Computed values

Formula & Symmetry & System & Functional & Remark & Result \\
\hline
Zn$_2$HgBeS$_4$ & R3m & - & HSE06 & - & calculated energy band gap 2.06 eV \\
Ag$_2$Cu$_6$Ge & Imm2 & - & optB88-vdW & doubtful: it includes the strain energy of another functional's geometry & ΔH$_f$ 0.09 eV/atom \\
GaRuSr$_2$ & R3m & at 4.5 GPa & r²SCAN & - & lowest zone-center optical phonon frequency (negative if imaginary) 81.77 cm^-1 \\
NiCo$_2$Ge$_3$ & C2/m & - & PET-OMat-S (machine-learned potential) & - & shear modulus (VRH average) 29.92 GPa; Young's modulus (Voigt–Reuss–Hill average) 83.73 GPa; ν$_{VRH}$ 0.399; polycrystalline longitudinal sound velocity 4.597 km s⁻¹; S-wave velocity of the polycrystalline material 1.882 km s⁻¹; θ$_D$ from elastic constants 270.2 K \\